Calculated properties

HSE06 gives the (110) surface plane of tetragonal In2GeSTe2 (I4mm) (5.9 Å thick film) (remark: doubtful) an electronic density of states near the Fermi level (within about 0.2 eV) of 0.305 states/eV per atom.

LDA (VWN) gives trigonal TaHf2C2N (P3m1) an electronic density of states near the Fermi level (within about 0.2 eV) of 0.270 states/eV per atom.

HSE06 gives the (110) surface plane of orthorhombic Ag3Pd5 (Fmmm) (11.4 Å thick film) an electronic density of states near the Fermi level (within about 0.2 eV) of 0.401 states/eV per atom.

HSE06 gives a (11-20)-cut slab of Sn2Zn2LaMg2 (slab thickness of about 9 Å, indexed in the ordered cell, Mg atoms nearest the surface replaced with In) an electronic density of states near the Fermi level (within about 0.2 eV) of 0.261 states/eV per atom.

r2SCAN+SOC gives TiTa2NbC4 (I-4m2) an electronic density of states near the Fermi level (within about 0.2 eV) of 0.311 states/eV per atom.

r²SCAN predicts that the (10-11) surface plane of rhombohedral Sn4PdIr2 (R-3m) (7.2 Å thick film) has an electronic density of states near the Fermi level (within about 0.2 eV) of 0.491 states/eV per atom.

r2SCAN+rVV10 predicts that the (110) surface plane of gamma-FeSi2 (3.8 Å thick film) has an electronic density of states near the Fermi level (within about 0.2 eV) of 0.423 states/eV per atom.

r²SCAN predicts that the (100) surface plane of monoclinic SnCuNi4 (C2/m) (11.5 Å thick film) has an electronic density of states near the Fermi level (within about 0.2 eV) of 1.045 states/eV per atom.